First-principles data

At the HSE06-D3(BJ)//r2SCAN+rVV10 level, the etch step (*Si)2(*SiH)Si(NH2) + H2O(g) → (*Si)2Si(NH2)(OH) + *SiH2 (H2O breaking the Si-Si dimer bond) on H/Si(100)-(2×1) with H-Si-Si-H dimers (1.18 nm² cell) (remark: not checked against measurements) shows an energy of adsorption before reaction (negative = favourable) of -0.32 eV and a ΔE (separated reactants → product) of -0.90 eV.

According to transition-state theory on r2SCAN+rVV10, the reaction OH* + FC6H4NH2 → C6H5FN* + H2O on amorphous HfO2 surface with an OH density of 6.7 nm⁻² (1.19 nm² cell, gas at 10 Pa) (remark: this method missed its lab check on sticking probabilities; a lower path may exist; one patch of a glass that a learned potential made) has an Arrhenius activation energy at 250 °C, relative to the adsorbed state of 0.93 eV, a log10 of the forward prefactor in s⁻¹ at 250 °C, with the adsorbed state as the initial state of 13.1, a base-10 logarithm of the unimolecular rate constant from the adsorbed state in s⁻¹ at 250 °C of 4.1 and a log10 of the reaction probability per surface collision at 250 °C of -6.8.

According to HSE06 on r2SCAN geometries, an O atom (bonded to 3 In and 1 Ga; 3.48 Å from the defect) at an O vacancy holding one H (charge +1; as H on metal; the missing O was bonded to 4 In; nearest metals In at 2.2 Å, In at 2.2 Å, In at 2.5 Å, In at 3.1 Å and Zn at 3.4 Å) in amorphous In-Ga-Zn oxide (In:Ga:Zn = 10:1:1) (remark: such values missed their lab check; a learned potential made the glass; the sign means little, as η is near 1) has a C_Q(¹⁷O) of 2.36 MHz.

According to LDA, HfO2 (polar orthorhombic, No. 29) doped with Ta on 6.25% of cation sites and N on 3.12% of anion sites (stress-free, one quasi-random Hf30Ta2O62N2 cell, lowest unconstrained path found for polarization reversal in 32 formula units) (remark: not checked against measurements) has a ferroelectric switching barrier of 59.7 meV per formula unit.

At the PBEsol on r2SCAN+rVV10 geometries level, an isolated slab with 6 metal-atom layers built from bulk P42/nmc HfO2 in the (101) orientation (indexed on a 3.6 × 3.6 × 5.2 Å cell, bare, doped with 1 La for Hf and 1 interstitial H per 45 Å² cell, dopants in the second cation layer) (remark: not checked against measurements; the doped film is only metastable) shows a ΔE_sol (host + hexagonal La2O3 + H2O → doped host + monoclinic HfO2) of -0.359 eV per La and a doping-induced shift of the dopant-side vacuum level relative to the far-side vacuum level of 0.07 eV.

According to r2SCAN, W (space group Im-3m) (in tension along [211], other stresses relaxed) (remark: not checked against measurements) has a nominal tensile strain at the stress maximum of 16.2 %.

According to r2SCAN-D4//ωB97X-D3(BJ), the gas-phase dissociative electron attachment e⁻ + AlCl(NHtBu) → AlCl⁻ + NHtBu (remark: not checked against measurements) has a 0 K thermochemical threshold energy of 2.06 eV.

At the RPBE level, Sb substituting for Si at the (110) twin boundary in MnP-type NiSi (one solute atom per 0.68 nm²) (remark: not checked against measurements; the fracture surfaces are metastable) shows a change in Griffith work of interfacial separation per solute atom (Rice-Wang, negative if embrittling), solute kept at the site where cleavage finds it of -0.93 eV.

According to r2SCAN+rVV10 on rescaled rev-vdW-DF2 geometries, the O_Ti defect 3.1 Å beneath the Si/Ti-terminated (210) surface of TiSi (axes b < c < a, O relaxes off the site) (remark: the same calculation in rev-vdW-DF2 missed its lab check on pure metals) has an E_f(O_Ti) referenced to H2O(g) − H2(g) and solid Ti of 2.61 eV and a solute segregation energy (zero at the corresponding site 5.1 Å deep, negative where this site is more stable) of -0.93 eV.

According to r2SCAN, an O atom (bonded to 3 Ga; 3.96 Å from the defect) at interstitial H (charge +1; as a hydroxyl; nearest metals In at 2.7 Å, Ga at 2.9 Å, In at 2.9 Å, Ga at 3.2 Å and Ga at 3.3 Å) in amorphous In-Ga-Zn oxide (In:Ga:Zn = 1:2:1) (remark: not checked against measurements; a learned potential made the glass; includes a lasting rearrangement of the glass; without the cell's charged background, about 0.2 eV higher per unit of positive charge; with the core hole its sign may differ) has an initial-state O 1s core-level shift (CLS) from the mean O binding energy in the defect-free film of 0.40 eV and an initial-state O 1s core-level binding energy shift relative to the same atom in the defect-free structure of 0.04 eV.

According to ωB97M-V//ωB97X-D3(BJ), the gas-phase dissociation AlH(NMe2)2 → AlH(NMe2) + NMe2 (remark: not checked against measurements) has a BDE at 0 K of 3.99 eV.

At the ωB97X-D3(BJ) level, an intermediate of the gas-phase ligand exchange RhCl(CO)2 + Al(CH3)3 → Rh(CH3)(CO)2 + Al(CH3)2Cl (singlet, with both the old and the new bonds) shows a Rh–Cl distance (bond broken in the reaction) of 2.40 Å, a Mayer bond order (MBO) of the Rh–Cl bond cleaved during the reaction of 0.52, an Al–C distance (bond broken in the reaction) of 2.20 Å, a Mayer bond order (MBO) of the Al–C bond cleaved during the reaction of 0.48, a Rh–C distance (bond formed in the reaction) of 2.19 Å and a bond order (Mayer) of the Rh–C bond formed on going from reactants to products of 0.58.

At the transition-state theory on r2SCAN+rVV10 level, the reaction P=O + NH3 → P(NH2)-OH of one molecule with one P=O bond in P-doped silica glass (PSG, atomic P/Si = 1/8, Si32P4O74 supercell) (at one 1.46 Å bond picked as typical, with the attacked P bonded to O at 1.46, O at 1.55, O at 1.57 and O at 1.57 Å, and the double bond's O to 1 P) (remark: not checked against measurements; the glass is a bond-switching model; other bonds change too; includes the molecule's move from another atom, where it may react more easily; no tunnelling or back reaction) shows a log10 prefactor (s⁻¹, incl. ZPE term, 25 °C) of 15.5, a log10(k/s⁻¹) at 400 °C, with the molecule already next to the bond of -1.0, a log10 prefactor (s⁻¹, incl. ZPE term, 400 °C) of 14.2, a log10(k/s⁻¹) at 900 °C, with the molecule already next to the bond of 5.1 and a log10 prefactor (s⁻¹, incl. ZPE term, 900 °C) of 13.9.

At the transition-state theory on rev-vdW-DF2//r2SCAN+rVV10 level, the reaction O-H* + AlMe2(OiPr) → O-AlMe(OiPr)* + CH4 (AlMe2(OiPr) = isopropoxodimethylaluminium) at a full inhibitor layer of acetic acid (bound by AcOH + OH* → C2H3O2* + H2O; 3.4 per nm²) on amorphous SiO2 surface with an OH density of 4.1 nm⁻² (1.45 nm² cell, gas at 10 Pa) (remark: not checked against measurements; an unconfirmed saddle; one patch of a glass that a learned potential made; the slab has a lower form; with estimated vibrations) shows a base-10 logarithm of the unimolecular rate constant from the adsorbed state in s⁻¹ at 250 °C of 3.6.

At the r2SCAN+rVV10 level, S-site Sn in free-standing 2H-WS2 single layer shows a favoured charge state q for E_F in the middle of the gap of 0.00 e.

At the r2SCAN ΔSCF level, a defect pair of substitutional C and substitutional As in diamond-cubic Ge (space group No. 227) (at the measured lattice, charge -1, atom: C with 3 Ge at 1.95 to 1.96 Å, part of the defect) (remark: such values missed their lab check; one k-point can split like atoms by about 0.3 eV) shows a C 1s XPS chemical shift vs. C on the Ge site (q = 0) of -1.86 eV, an initial-state C 1s binding-energy shift with respect to the C_Ge defect with charge 0 of -1.70 eV and a final-state contribution to the C 1s core-level shift relative to C on the Ge site in charge state 0 of -0.16 eV.